{"formula": "C6H18Cl4MnN2", "sg": "P21/c", "xc": "r2SCAN+rVV10", "Mn quadrupolar coupling constant C_Q (absolute value) [MHz]": 21.6, "highest-frequency Mn NQR line [MHz]": 6.36}
{"formula": "Ti6MnSe2", "sg": "P-62m", "xc": "r²SCAN", "local magnetic moment on Mn [μ_B]": 1.92}
{"formula": "BaCaPd₂Ga₂", "sg": "P3̄m1, trigonal", "xc": "r²SCAN", "V/N [A^3/atom]": 23.8}
{"formula": "BaCF", "sg": "C2/m, monoclinic", "xc": "r2SCAN+SOC", "magnitude of the valence-band spin splitting [meV]": 0.00, "spin-splitting parameter α of the valence band [eV Å]": 0.00, "conduction-band spin splitting [meV]": 0.00, "conduction-band spin-splitting constant α [eV Å]": 0.00}